Computed values

[GGA-PBEsol] tetragonal FK3O4Se (#140): calculated band gap = 4.08 eV
[GGA-PBEsol] cubic AlCuF4 (#215): ΔHf = -2.43 eV per atom
[MACE-MPA-0 (machine-learned potential)] trigonal AsBiCs3Na2Rb (#156): Voigt–Reuss–Hill shear modulus = 5.77 GPa, Young's modulus (Voigt–Reuss–Hill average) = 14.51 GPa, stiffness matrix element C11 = 21.47 GPa, stiffness matrix element C12 = 10.08 GPa, stiffness matrix element C13 = 6.40 GPa, stiffness matrix element C33 = 10.15 GPa
[r2SCAN-L] TiSnS2Se2 (C2/m), +1.6% biaxial strain in the (100) plane: calculated band gap = 0.00 eV
[HSE] tetragonal Al4CoNiW2 (#123): mean density of states in a window of roughly ±0.2 eV centred on EF = 0.218 states/eV per atom
[rev-vdW-DF2] orthorhombic SiTe (#36), input geometry: Cmc2_1, No. 36: Voigt–Reuss–Hill shear modulus = 18.56 GPa, Young's modulus (Voigt–Reuss–Hill average) = 45.63 GPa, Poisson's ratio from the Hill-averaged bulk and shear moduli = 0.229
[GGA-PBEsol] tetragonal BaSr5 (#123): atomic volume = 52.3 Å^3/atom
[EAM (force field)] hexagonal Co6MoTi (#187), at 4 GPa: atomic volume = 12.1 Å^3/atom
[PET-OMat-S (machine-learned potential)] tetragonal AlRu8 (#139) (remark: without LO-TO splitting): maximum zone-center phonon frequency (no LO-TO splitting) = 360 cm⁻¹
[PET-MAD-S 1.6 (machine-learned potential)] CdO (Fm-3m), -1% biaxial strain in the (001) plane: energy relative to the unstrained structure = 1.849 meV/atom, average in-plane stress (tensile positive) = -2.352 GPa
[GGA-PBEsol] Tl2BiO5 (C2/c), -2.25% uniaxial strain along [100]: atomic volume = 15.1 Å^3/atom
[optPBE-vdW] tetragonal CuFeGa2Ir2Ti2 (#115), P-4m2 ordering, 67% unlike pairs: mean density of states in a window of roughly ±0.4 eV centred on EF = 0.466 states/eV per atom
[ωB97X] orthorhombic AgAuCl5FRb2 (#42): calculated band gap = 6.25 eV
[HSE] Ca4ZnPb2 (R-3m): ΔHf = -0.53 eV per atom
[PET-OMat-S (machine-learned potential)] trigonal Al3Pt2 (#164), +2.4% axial strain in the [0001] direction: energy relative to the unstrained structure = 5.816 meV/atom, σ (uniaxial, tension positive) = 4.632 GPa
[r²SCAN] rhombohedral CdLaPS (#166), strained +1.8% in shear between [0001] and [1-100]: me* = 0.21 mₑ
[r²SCAN] cubic Be3HgS4 (#215): hole effective mass (harmonic mean over directions) = 0.534 mₑ, Voigt–Reuss–Hill shear modulus = 40.96 GPa, Young's modulus (Voigt–Reuss–Hill average) = 106.1 GPa, stiffness matrix element C11 = 128.4 GPa, stiffness matrix element C12 = 65.15 GPa
[TASK] triclinic MnNaO2 (#2), lattice fixed to that of AgMnO2: magnetic moment = 0.00 μ_B/atom
[GGA-PBEsol] cubic GeV7 (#200): lowest Γ-point phonon frequency excluding acoustic modes (imaginary reported as negative) = 147.8 cm⁻¹
[GW (G₀W₀@PBE)] triclinic CdCu2Ga2S6Zn (#1), (001) in-plane biaxial strain of -2.4%: calculated lowest direct bandgap = 1.107 eV
[MACE-MPA-0 (machine-learned potential)] trigonal CSnTaZr (#156), P3m1 ordering, 17% unlike pairs: ΔHf = -0.62 eV per atom
[AM05] orthorhombic Ge6TaZr2 (#21): mean density of states in a window of roughly ±0.2 eV centred on EF = 0.311 states/eV per atom
[PBEsol+DMFT] orthorhombic ClCr2ISe2 (#25), (001) in-plane biaxial strain of +2%: maximum long-time d-shell magnetic moment in the paramagnetic phase = 3.293 μ_B, max. instantaneous d moment = 3.491 μ_B
[GGA-PBEsol] alpha-Mg2O7V2, -2% axial strain in the [010] direction: lowest Γ-point phonon frequency excluding acoustic modes (imaginary reported as negative) = 109.1 cm⁻¹
[PET-OMat-S (machine-learned potential)] rhombohedral As2FeNaO6 (#146) (remark: not the ground state): lowest Γ-point phonon frequency excluding acoustic modes (imaginary reported as negative) = 131.7 cm⁻¹
[HSEsol] Cu3Au-type Ni3Sn, +2.4% axial strain in the [001] direction: mean carrier speed at the Fermi energy = 3.189 10⁵ m/s
[r²SCAN] hexagonal Ag3Al2Sr (#191), -3% axial strain in the [0001] direction: atomic volume = 20.6 Å^3/atom
[AM05] tetragonal BiGa2Sb (#115), P-4m2 ordering, 17% unlike pairs: calculated band gap = 0.00 eV
[r2SCAN-L] tetragonal Fe3TiTl2 (#123) (remark: doubtful): magnetic moment = 1.01 μ_B/atom
[GGA-PBEsol] trigonal HfO6Sn2 (#162): atomic volume = 12.1 Å^3/atom
[PBEsol+U] Ni2VPO7 (Cm), spins up-up-down: largest single-site spin moment (m_max) = 1.667 μ_B, ΔE with respect to the FM-start solution = 0.001 meV per Ni atom
[HSE] monoclinic Ni7Zn3 (#12), ferromagnetic order: calculated band gap = 0.00 eV